[LAK] Ti2MoRu in Fm-3m: formation energy from the elements = -0.39 eV atom⁻¹
[r²SCAN] ZrPb3O8 in C222: formation energy from the elements = -1.58 eV atom⁻¹
[HSE] Y4ZrCu in P4/mmm (remark: doubtful: it includes the strain energy of another functional's geometry): formation energy from the elements = -0.02 eV atom⁻¹
[r²SCAN] MgCdCu2O4 in R3m: formation energy from the elements = -1.22 eV atom⁻¹
[TM] In2AlP2As in P3m1: formation energy from the elements = -0.25 eV atom⁻¹
[PET-MAD-S 1.6 (machine-learned potential)] CdPbSSe in P-6m2: formation energy from the elements = -0.64 eV atom⁻¹
[LDA] ZnGa2SnN4 in I-4 (remark: doubtful: it includes the strain energy of another functional's geometry): formation energy from the elements = -0.47 eV atom⁻¹
[r²SCAN] Ti2WNi in P4/mmm: formation energy from the elements = -0.19 eV atom⁻¹
[LDA] Sc3CoIn2 in P4/mmm: formation energy from the elements = -0.51 eV atom⁻¹
[LDA] SrPdO3 in P63mc (remark: doubtful: it includes the strain energy of another functional's geometry): formation energy from the elements = -1.73 eV atom⁻¹
[optB88-vdW] Mg4Cu2SnGe in P-6m2 (remark: doubtful: it includes the strain energy of another functional's geometry): formation energy from the elements = -0.02 eV atom⁻¹
[SOGGA11] CdHg3ZnSe5 in Imm2: formation energy from the elements = -0.38 eV atom⁻¹
[LDA] Ca6HfO8 in Fm-3m (remark: doubtful: it includes the strain energy of another functional's geometry): formation energy from the elements = -3.43 eV atom⁻¹
[r²SCAN] Hg4S3Te in P-4m2: formation energy from the elements = -0.20 eV atom⁻¹
[GGA-PBEsol] CsNaHgSe2 in I-4m2: formation energy from the elements = -0.83 eV atom⁻¹
[vdW-DF] KSnAs in P3m1: formation energy from the elements = -0.50 eV atom⁻¹
[LDA] Ag2AuCoO4 in Pm (remark: doubtful: it includes the strain energy of another functional's geometry): formation energy from the elements = -0.41 eV atom⁻¹
[r²SCAN] Sr3Ta2O8 in R-3m: formation energy from the elements = -3.21 eV atom⁻¹
[r²SCAN] Ag2Sb in Fm-3m: formation energy from the elements = 0.12 eV atom⁻¹
[AM05] MoCuZn in P4mm: formation energy from the elements = 0.11 eV atom⁻¹
[r²SCAN] TaS in P-6m2: formation energy from the elements = -0.79 eV atom⁻¹
[r2SCAN+rVV10] Ta4Pd5Pt in Cmmm: formation energy from the elements = -0.41 eV atom⁻¹
[GGA-PBEsol] Mg4InGaAs2N8 in Pm: formation energy from the elements = -0.49 eV atom⁻¹
[HSE] SrSnF6 in R-3m: formation energy from the elements = -3.15 eV atom⁻¹